| Formula | Space group | System | Method | Remark | Result | experimental value |
|---|---|---|---|---|---|---|
| ZrCuGe2 | P4/nmm | - | r2SCAN | - | average volume per atom 16.5 Å3/atom | - |
| strontium thallium nitride Sr2TlN | Cmcm, #63 | - | r2SCAN+rVV10 | - | average volume per atom 25.8 Å3/atom | - |
| INbO6 | R-3, #148 | - | r2SCAN | - | E_form -1.32 eV/atom | - |
| Ba3N2O3W | I4cm, #108 | - | r2SCAN+rVV10 | - | magnetic moment 0.00 μB per atom | - |
| Zr4Ni3CuPb4 | P-43m | - | isotropic Eliashberg theory in r2SCAN | - | superconducting critical temperature Tc (isotropic Migdal–Eliashberg, r2SCAN) 0.0 K | - |
| HfRhGe | Pnma | - | r2SCAN | - | magnetic moment 0.00 μB per atom | - |
| GeTe | Pmc21, #26 | - | r2SCAN+rVV10 | - | theoretical Eg 0.37 eV | GeTe (R3m): optical gap 0.8 eV (crystalline, approximate absorption edge, probably Burstein-shifted above the true gap) |
| BiI4O12Tl | Cc, #9 | - | r2SCAN+rVV10 | - | low-frequency dielectric constant 23.4 | - |
| erbium scandium oxide Er5Sc11O24 | P-1, #2 | - | PBEsol | 4f levels left out | theoretical smallest direct gap 3.99 eV | - |
| WMo2Te2O15 | R3c | - | r2SCAN | - | average volume per atom 12.2 Å3/atom | - |
| Ba2In13BiTe2 | Cmcm | wavelength: 633, thickness: 10 | r2SCAN+rVV10 | - | b* 2; C* value in CIELAB colour space 3; total solar absorptance of a smooth, flat surface 17 %; visible light transmission (VLT) at 10 nm film thickness 25 %; width of the photon-energy interval showing hyperbolic behaviour 0.17 eV; reflectance difference between polarizations at 633 nm 10 points | - |
| Nb-Rh-Zn compound NbRhZn2 | Fm-3m, #225 | - | r2SCAN | - | E_form -0.17 eV/atom | - |
| lead telluride PbTe | R-3m, #166 | - | r2SCAN+rVV10 | - | magnetic moment 0.00 μB per atom | - |
| lead sulfide PbS | C2/m, #12 | - | r2SCAN | - | largest principal effective mass of holes 0.85 m_e; energy separation between the highest and second-highest valence bands at the VBM k-point 0.35 eV; minimum CB to CB+1 separation ΔE_min around the CBM 0.15 eV; minimum energy spacing between the highest and second-highest valence bands near the band edge 0.20 eV; splitting between the spin-up and spin-down conduction band minima 0.00 eV; abs(Ev↑ − Ev↓) 0.00 eV | PbS (Fm-3m): hole mass 0.1 m_e |
| O4SrTe | P2/c, #13 | - | a calculation of effective masses (r2SCAN on HSE06's structure, without spin-orbit coupling) | - | smallest principal effective mass of holes 1.43 m_e; largest principal effective mass of holes 9.57 m_e; energy separation between the highest and second-highest valence bands at the VBM k-point 0.17 eV; minimum CB to CB+1 separation ΔE_min around the CBM 1.98 eV; minimum energy spacing between the highest and second-highest valence bands near the band edge 0.01 eV | - |
| HgMo3Se4Te2 | P-6m2, #187 | - | r2SCAN+rVV10 | - | E_form -0.49 eV/atom | - |
| ZrO2 | Pbcn | - | r2SCAN | - | bulk elastic modulus 142 GPa | ZrO2 (ZrO2 type, 7-coordinated, P21/c): bulk modulus 210 GPa |
| orthorhombic MgN2Si | - | carriers: electrons | a calculation of masses (PBEsol's bands fitted to HSE06's, without spin-orbit coupling) | - | smallest HSE06 direct gap between the first and second conduction bands near the band edge 1.06 eV | - |
| magnesium bromide MgBr2 | P-3m1, #164 | - | r2SCAN+rVV10 | - | average volume per atom 26.5 Å3/atom | - |
| niobium molybdenum carbide Nb2MoC3 | P63/mmc, #194 | - | r2SCAN | - | E_form -0.42 eV/atom | - |
| K3CuAu2Bi2 | C2/m | - | r2SCAN+rVV10 | - | E_form -0.34 eV/atom | - |
| W-Ir compound WIr2 | Immm, #71 | - | r2SCAN | - | magnetic moment 0.00 μB per atom | - |
| MgSe4SiTl2 | C2/c, #15 | - | r2SCAN+rVV10 | - | average volume per atom 28.0 Å3/atom | - |
| barium copper antimonide BaCu2Sb2 | P4/nmm, #129 | - | r2SCAN+rVV10 | - | average volume per atom 23.2 Å3/atom | - |
| sodium gold iodide NaAuI2 | R-3m, #166 | - | HSE06 | - | theoretical smallest direct gap 4.07 eV; crystal density 4.48 g/cm³; formation energy ΔEcp relative to the most competing phases 29 meV atom⁻¹ | - |
| Sc2B3 | R-3m | - | r2SCAN | - | average volume per atom 11.5 Å3/atom | - |
| In-Bi compound InBi | P4/nmm, #129 | - | PBEsol | - | E_form -0.01 eV/atom | - |
| lithium silicide Li7Si2 | Fm-3m, #225 | - | r2SCAN | - | largest atomic magnetic moment 0.07 μB; magnetization 0.07 T; unsigned degree of spin polarisation at EF 9 %; energy advantage of parallel spin alignment over the best alternative arrangement 6.2 meV per magnetic atom | - |
| Na-Mg-Pd-Cd compound Na3MgPd2Cd4 | P4/mbm, #127 | - | r2SCAN, from the optical spectrum | - | plasma frequency of the conduction electrons 4.34 eV | - |
| YZnSi | P-6m2 | - | PBEsol | - | ρ(300 K) for 8 nm × 8 nm wire 31.1 uOhm cm | - |
| O6P4 | P21/m, #11 | gap: G0W0 | the Bethe-Salpeter equation (on r2SCAN's bands) | - | lowest singlet exciton binding energy from the Bethe–Salpeter equation 1.266 eV; splitting between the lowest singlet and the first non-dark singlet 0.000 meV; exciton singlet–triplet splitting 881.5 meV | - |
| Pd-Cd-In compound Pd2CdIn2 | P-3m1, #164 | - | PBEsol | - | average volume per atom 19.4 Å3/atom | - |